According to GGA-PBEsol, a (110)-oriented surface of B2 CoGa (film thickness 10.2 Å) (remark: doubtful: it includes the strain energy of another functional's geometry) has a specific surface energy of 1.79 J/m^2.
At the SevenNet-l3i5 (machine-learned potential) level, a (100)-oriented surface of rutile GeO2 (film thickness 6.7 Å) shows a specific surface energy of 0.78 J/m^2.
According to GGA-PBEsol, the (001) surface of anatase-type ZrO2 (I41/amd) (13.5 Å film) (remark: doubtful: it includes the strain energy of another functional's geometry) has a specific surface energy of 1.25 J/m^2. In the lab, ZrO2 (monoclinic, P21/c) shows a mean surface energy of 1.9 J/m² (surface enthalpy, derived from calorimetric data).
According to r2SCAN meta-GGA, a (11-20)-oriented surface of SnHfGe2 (R3m, no. 160) (film thickness 8.7 Å) (remark: doubtful: it includes the strain energy of another functional's geometry) has a specific surface energy of 0.01 J/m^2.